DFT-r2SCAN run on Pd3Zn in #221 finished: density = 11.00 g/cm^3, cohesion energy = 3.76 eV per atom, density of states at the Fermi level = 0.999 per eV per atom
r2SCAN+rVV10 run on K3BiTe3 in #198 finished: density = 4.34 g/cm^3, signed distance to the hull of all other phases (positive above) = -13 meV/atom, cohesion energy = 2.78 eV per atom
DFT-r2SCAN run on La6Pd3ZnSn2 in #38 finished: density = 7.07 g/cm^3, signed distance to the hull of all other phases (positive above) = 102 meV/atom, cohesion energy = 4.39 eV per atom, density of states at the Fermi level = 0.79 per eV per atom
DFT-r2SCAN run on Sc6Ni5 in #71 finished: density = 5.08 g/cm^3, signed distance to the hull of all other phases (positive above) = 31 meV/atom, cohesion energy = 4.71 eV per atom, density of states at the Fermi level = 0.67 per eV per atom